DFT results

InGaZnO4 in a low-density amorphous state at 5.53 g/cm³, Ga atom (bonded to 4 O; 3.86 Å from the defect) at an O vacancy holding two H (charge 0; as two H on metals; the missing O was bonded to 1 In, 1 Ga and 1 Zn; nearest metals Zn at 2.6 Å, In at 2.6 Å, Ga at 2.7 Å, Zn at 2.9 Å and Zn at 3.2 Å) by LAK on r²SCAN geometries (remark: such values missed their lab check; a learned potential made the glass) => gallium-71 quadrupolar coupling C_Q 13.9 MHz
aniline adsorbed on bare GaN(10-10), coverage 1.01 per nm², intact by r²SCAN+rVV10 => surface distortion energy 0.19 eV, adsorbate deformation energy 0.08 eV, interaction term of the adsorption energy, with adsorbate and surface in their deformed geometries -2.30 eV, non-local van der Waals contribution to the adsorption energy -0.49 eV
monoclinic HfO2 [P21/c], Os on Hf's site, net spin 3 μB at charge +1 and 2 μB at charge 0 by HISS (remark: the host also self-traps holes; such barriers missed their lab check, and real ones can be far lower) => classical h⁺ capture barrier (CCD curve crossing, q_initial = 0) 1.41 eV, Eb (Marcus), hole capture, q = 0 1.25 eV
bare Si(100), with buckled dimers (p(2×2)) versus methylated amorphous SiO2 (a model of SiOCH), with 2.8 Si-CH3 and 1.4 OH per nm², initial uptake of AsH3 with no inhibitor, precursor at 10 Pa by transition-state theory on r²SCAN+rVV10 (no better than guessing on published processes) (remark: this method missed its lab check on sticking probabilities; first steps on ideal surfaces, not a film's selectivity; one patch of a glass that a learned potential made; the limits are for a further step that takes 1 s or no time; the slab may have a lower form; this approach missed its lab check on selectivity) => lower limit of log₁₀[r_uptake(bare Si)/r_uptake(SiOCH)] at 600 °C 13.8, high end of the range of log10(rate of uptake on adsorbate-free Si / rate on SiOCH) at 600 °C 16.3
gas-phase reaction Hf(CH3)2Cp2 + cyclo[OSiH2OSiH2OSiH2OSiH2] → Hf(OSiH2OSiH2OSiH2OSiH2CH3)(CH3)Cp2, second reactant: a molecular model of a siloxane ring of four Si; surface modeled: silica by transition-state theory with Eckart tunneling on PW6B95-D3(BJ)//ωB97X-D3(BJ) (remark: not checked against measurements) => log10 k at 100 °C (high-pressure limit, k in cm³ molecule⁻¹ s⁻¹) -25.9, log10 k at 200 °C (high-pressure limit, k in cm³ molecule⁻¹ s⁻¹) -24.3, log10 k at 300 °C (high-pressure limit, k in cm³ molecule⁻¹ s⁻¹) -23.2, log10 k at 400 °C (high-pressure limit, k in cm³ molecule⁻¹ s⁻¹) -22.4
regular Si–Si pair bond in the near-interface region of Si4O5N2 on Si(001), 0.1 Å into the amorphous Si4O5N2 from interface 2, total charge 0, reaction: Si-Si + HF → Si-F + H-Si by r²SCAN+rVV10 (remark: one path at one site in one model; not checked against measurements) => activation energy of the reverse reaction 1.03 eV
Si–Ge bond cleavage in SiH2F-GeH3 (a cluster model of SiGe) by HF2⁻ in aqueous solution, 3 further explicit waters, etchant at 1 mol/L, associative path by LC-ωPBE-D3(BJ)/SMD//B3LYP-D4 (remark: this method missed its lab check; ωB97M-V's barriers for Ge and SiGe are far above those from measured etch rates) => Gibbs energy of activation at 25 °C taken as the largest increase from the reactants or any preceding minimum 68.0 kJ/mol, common logarithm of the transition-state theory (TST) rate per bond per second in 1 molar etchant at 25 °C 0.9
amorphous In-Ga-Zn oxide (In:Ga:Zn = 2:1:2), O atom (bonded to 2 In and 2 Ga; to 1 In, 2 Ga and 1 Zn without the defect; 3.84 Å from the defect) at interstitial H (charge -1; as a hydroxyl; nearest metals Ga at 2.3 Å, In at 2.4 Å, In at 2.6 Å, Zn at 2.7 Å and In at 2.9 Å) by LAK on r²SCAN geometries (remark: such values missed their lab check; a learned potential made the glass; metals trap two of the electrons, and in HSE06 such forms are almost never as stable as charge +1) => ¹⁷O QCC (C_Q) -3.02 MHz
added Co atom in a-Si2N2O, charge -1, mean over cells' lowest sites by DFT (r2SCAN) (remark: this method missed its lab check; a learned potential made the glass; the guest binds to a flaw of the glass in some cells) => minimum interatomic distance to Co 1.95 Å
anatase (titania), H_i–H_i complex, charge +2, atom: O with 1 H at 0.98 Å and 3 Ti at 2.09 to 2.20 Å, 1.0 Å from the defect by r²SCAN ΔSCF (remark: such values missed their lab check) => O 1s binding energy shift with respect to the pristine bulk 1.90 eV, initial-state contribution to the O 1s core-level shift relative to the perfect crystal 0.93 eV, final-state contribution to the O 1s core-level shift relative to the perfect crystal 0.97 eV
SiH2I2(ads) on PtSi(011) (b < a < c setting) with outermost Si layer by rev-vdW-DF2 (remark: this method missed its lab check on binding energies) => harmonic ΔG_ads at 200 °C, 10 Pa 0.71 eV, harmonic ΔG_ads at 300 °C, 10 Pa 0.96 eV, harmonic ΔG_ads at 400 °C, 10 Pa 1.21 eV
clean GaAs(001)-β2(2×4), reaction H2S(g) → SH* + H* (dissociative adsorption; SH goes to the Ga atom and H to the As atom) at a threefold atom at the trench's edge and the dimer atom that it bears (bare Ga and bare As), 2.55 nm² cell by transition-state theory on ωB97M-V//r²SCAN+rVV10 (remark: r2SCAN+rVV10 missed its lab check on barriers) => decadic logarithm of the rate per available site in 1/s, from the gas phase over the barrier, at 1 Torr and 400 °C 0.5, decadic logarithm of the rate per available site in 1/s, from the gas phase over the barrier, at 1 Torr and 550 °C 0.9, decadic logarithm of the rate per available site in 1/s, from the gas phase over the barrier, at 1 Torr and 700 °C 1.2, log10 of the surface reaction rate constant in s⁻¹, starting from the adsorbed state, at 400 °C 6.1, log10 of the surface reaction rate constant in s⁻¹, starting from the adsorbed state, at 550 °C 7.3, log10 of the surface reaction rate constant in s⁻¹, starting from the adsorbed state, at 700 °C 8.2
gas-phase ion-pair formation e⁻ + TiCp → Ti⁺ + Cp⁻ + e⁻ by B2GP-PLYP-D3(BJ)//ωB97X-D3(BJ) (remark: not checked against measurements; a ground state's spin is unsure) => thermochemical threshold at 0 K 8.48 eV
gaseous CF2ClCF2Cl, name: 1,2-dichlorotetrafluoroethane by binary-encounter-Bethe (BEB) theory on Hartree-Fock orbitals with an ωB97M-V threshold (remark: not checked against measurements) => 200 eV total electron ionisation (EI) cross-section 10.2 Å², 500 eV total electron ionisation (EI) cross-section 6.50 Å², 1000 eV total electron ionisation (EI) cross-section 4.08 Å²
gaseous C2H⁺, triplet, cation of: ethynyl radical by ωB97X-D3(BJ) => Hirshfeld charge on the C atom not bonded to H 0.46 e, q_Hirshfeld(CH group) 0.54 e, Hirshfeld atomic spin population of the C with no bonded H neighbors 1.51, integrated spin density on the CH fragment (Hirshfeld partitioning) 0.49
intergranular diffusion of Si along the Σ5 (310)[001] symmetrical tilt boundary in fcc Cu by RPBE (remark: the same calculation in r2SCAN missed its lab check) => activation energy Q for diffusion parallel to [001], incl. any defect formation 0.57 eV, activation energy Q for diffusion parallel to [1-30], incl. any defect formation 1.05 eV, activation energy difference relative to bulk diffusion, along the easiest direction -0.99 eV, activation energy in the easiest direction minus the bulk value, plus the segregation energy -1.30 eV
the reactant complex of the gas-phase protolysis NbCl5 + H2O2 → Nb(OOH)Cl4 + HCl, singlet by ωB97X-D3(BJ) => d(H–Cl) for the bond formed by the reaction 2.28 Å, hydrogen-chlorine bond order from Mayer analysis for the bond that the reaction forms 0.07
gas-phase dissociative ionization e⁻ + Co(allyl)(CO)2 → Co(allyl)(CO)⁺ + CO + 2 e⁻ by PBE0-D3(BJ)//ωB97X-D3(BJ) (remark: not checked against measurements; the double hybrid and the other functionals disagree) => thermochemical threshold at 0 K 8.49 eV
decomposition of surface-bound CH3CO to surface-bound CH3C and oxygen adatom on Co(0001) by harmonic transition-state theory on RPBE//rev-vdW-DF2 => log10 of the forward rate constant in s⁻¹ at 200 °C 5.0, log10 of the forward rate constant in s⁻¹ at 300 °C 6.4, log10 of the forward rate constant in s⁻¹ at 400 °C 7.3, base-10 logarithm of the per-site reverse rate constant in s⁻¹ at 300 °C and unit coverages 0.6
a (110) superlattice of rutile TiO2 and GeO2, 1 and 1 cation planes in turn, stress-free by DFT (LDA) (remark: not checked against measurements) => energy above the phase-separated mixture of 0.5 rutile TiO2 and 0.5 rutile GeO2 27.0 meV per formula unit
a-InGaZnO (In:Ga:Zn = 1:1:4), In atom (bonded to 6 O; 3.75 Å from the defect) at an O vacancy (charge +2; the missing O was bonded to 1 In and 3 Zn; nearest metals Zn at 1.9 Å, Zn at 2.1 Å, In at 2.2 Å, Zn at 2.5 Å and Zn at 3.6 Å) by HSE06 on r²SCAN geometries (remark: such values missed their lab check, which had only other elements; a learned potential made the glass) => ¹¹⁵In NMR quadrupolar coupling parameter C_Q -120 MHz
a-InGaZnO (In:Ga:Zn = 1:3:6), O atom (bonded to 1 In and 3 Zn; 2.68 Å from the defect) at an O vacancy holding two H (charge 0; as two H on metals; the missing O was bonded to 1 In, 1 Ga and 2 Zn; nearest metals Ga at 1.8 Å, Zn at 1.8 Å, Zn at 2.5 Å, In at 2.9 Å and Zn at 3.5 Å) by DFT (r2SCAN) (remark: such values missed their lab check; a learned potential made the glass; includes a lasting rearrangement of the glass) => ¹⁷O QCC (C_Q) 2.00 MHz, quadrupolar asymmetry 0.71
β-Si3N4(0001) with 6.0 NH2 and 6.0 NH per nm², band of the N-H stretch of hydrogen-bonded NH2 bonded to Hf and Si (one mode per cell) at the reacting site after the step N-H* + Hf(OMe)4 → N-Hf(OMe)3* + MeOH, 1.5 nm² cell by DFT (PBEsol) (remark: not checked against measurements; the product may have lower forms; rough, from few k-points) => total in-plane IR intensity per cell (both components added) 230 km/mol
tetragonal (P42/nmc) Hf0.5Zr0.5O2 doped with La on 6.25% of the cation sites, with compensating vacancies on 1.56% and uncompensated vacancies on 1.56% of the O sites, stress-free, one quasi-random Hf15Zr15La2O62 cell by DFT (r2SCAN) (remark: the same calculation in r2SCAN+rVV10 missed its lab check; the tetragonal cell is distorted, and is tetragonal only on average; the cell is held, and may deform if free; linear only in small fields; functionals disagree widely) => εr^S (static, mean) 41.4, smallest principal value of εr^S (static) 22.5, ε2^S (static, ε1^S ≤ ε2^S ≤ ε3^S, principal values) 43.9, maximum principal static dielectric constant, strain-clamped 57.9
AlN(0001), with three F for every four top Al atoms, surface F atom (bonded to Al; level with the surface's top heavy atom; one of 3 alike) by r²SCAN ΔSCF on r²SCAN+rVV10 geometries (remark: its lab check passed, but had no case like this; the slab has an unscreened polarization field) => F 1s core-electron binding energy (CEBE) relative to vacuum after calibration to a single measured line 690.78 eV
Al8Mo3 [C2/m], complex of one Mo atom on an Al site and one Al vacancy, cell with β = 101° by DFT (PBEsol) (remark: the same calculation in r2SCAN missed its lab check on diffusion in compounds) => E_f,eff (300 °C, stoichiometric composition) 2.65 eV
alpha-quartz SiO2 [P3221], Mg migration by the interstitial mechanism, path: the lowest for long-range travel along one line, charge +2 by DFT (PBEsol) (remark: not checked against measurements) => migration barrier 0.11 eV, migration volume ΔVm = ∂Em/∂P 1.3 Å^3, strain derivative of the migration barrier for biaxial strain in the (001) plane (tensile positive) 9 meV/%, smallest signed change in migration barrier per unit tensile strain over all orientations, uniaxial stress along [100] -10 meV/%, max. dE_m/dε over orientations (uniaxial stress ∥ [100], tensile ε > 0) 15 meV/%
ZnEt2 adsorbed on bare RuAl(110), coverage 1.00 per nm², intact by r²SCAN+rVV10 (remark: at best metastable, as a reacted form is lower in r2SCAN+rVV10) => length of the shortest adsorbate-to-surface Zn-Ru bond 2.64 Å, length of the shortest adsorbate-to-surface Zn-Al bond 2.57 Å, length of the shortest adsorbate-to-surface C-Ru bond 2.46 Å, length of the shortest adsorbate-to-surface H-Ru bond 2.01 Å, largest-magnitude change in Zn-C bond length on adsorption (signed) 0.077 Å, largest-magnitude change in C-H bond length on adsorption (signed) 0.033 Å
SiF(CH3)2* dissociation into SiFCH3* and CH3* on Ir(111) by rev-vdW-DF2 (remark: not checked against measurements) => ΔEr (each adsorbed species calculated separately) -0.47 eV
Cl-covered Ge(111), reaction SiH2(g) + Cl* → SiH2Cl* (insertion in a surface bond) at a surface Ge atom, 1.25 nm² cell by HSE06-D3(BJ)//r²SCAN+rVV10 (remark: not checked against measurements; a structure isn't fully relaxed) => precursor-state adsorption energy before reaction (negative = bound) -0.45 eV
4H-silicon carbide, H_i–Al_Si complex, 4H polytype, charge -1, spin 1/2, on the quasi-cubic site of Si, about Cs symmetry, nucleus: C with 3 Si at 1.85 to 1.87 Å, 1 Al at 1.99 Å and 1 H at 2.06 Å, 2.06 Å from the atom with the most spin, mean of 2 alike by r²SCAN on HSE06 geometries (remark: this charge is never the stable one; in a test radical the isotropic part was over 25% off the all-electron value) => A_iso(¹³C) 40.4 MHz, anisotropic ¹³C HFC A_aniso (A∥ = A_iso + 2A_aniso) 5.67 MHz
polar orthorhombic (Pca21) ZrO2 with La on 6.25% of the cation sites and compensating vacancies on 1.56% of the O sites, stress-free, one quasi-random Zr30La2O63 cell, uniform polarization reversal through the tetragonal structure by DFT (r2SCAN) (remark: not checked against measurements) => polarization switching barrier 47.7 meV per formula unit, energy of the switched state relative to the initial state, with the dopant sites unchanged 38.7 meV per formula unit, half the switched polarization along c 43.7 μC/cm2